First-principles data

Ir(211) with adsorbed CH₂CHCHCH₂ by RPBE//rev-vdW-DF2 (remark: the same calculation in rev-vdW-DF2 missed its lab check on binding energies) → ΔG of adsorption at 200 °C and a pressure of 10 Pa, harmonic adsorbate model -0.88 eV, ΔG of adsorption at 300 °C and a pressure of 10 Pa, harmonic adsorbate model -0.60 eV, ΔG of adsorption at 400 °C and a pressure of 10 Pa, harmonic adsorbate model -0.32 eV